| Formula | Space group | System | Method | Remark | Result |
|---|---|---|---|---|---|
| MnFeNi6 intermetallic | P4/mmm | point defect Co_Ni (site 5 of 5), 8.33% Co | DFT-PBEsol | - | unit-cell edge length a 3.488 Å; lattice constant c 14.08 Å; mean dopant–neighbour distance over the 12 closest atoms 2.467 Å; volume change per atom -0.143 % |
| palladium tin selenide (Pd5SnSe) | P4/mmm | point defect Pb_Sn, 1 in 4 | DFT-r2SCAN | - | unit-cell edge length a 4.108 Å; lattice constant c 6.974 Å; mean dopant–neighbour distance over the 12 closest atoms 2.891 Å; volume change per atom 0.723 % |
| Au6Sn2Bi | C2/c | (001) surface, 7.0 Å film | DFT-HSE06 | - | calculated band-gap energy 0.00 eV |
| Rb2Sr4Bi2O9F | Pmmm | middle pair | DFT-PBEsol | - | calculated widest band gap in the vicinity of the Fermi level 0.761 eV |
| SrCaAg intermetallic | I4mm | - | DFT-r2SCAN | - | enthalpy of formation -0.17 eV atom⁻¹ |
| alpha-zinc orthovanadate | - | - | optB88-vdW | doubtful: it includes the strain energy of another functional's geometry | enthalpy of formation -2.26 eV atom⁻¹ |
| hafnium molybdenum silicide (HfMoSi) | P-62m | (10-10) surface, 18.2 Å film | r2SCAN+SOC | - | work function φ 4.10 eV |
| Ge7 S2 Se2 Te3 | Cm | point defect V_Se^0 (site 2 of 2), 56-atom cell | DFT-HSE06 | - | calculated widest band gap in the vicinity of the Fermi level 0.221 eV; calculated energy of the lowest unoccupied state relative to the highest occupied state 0.138 eV |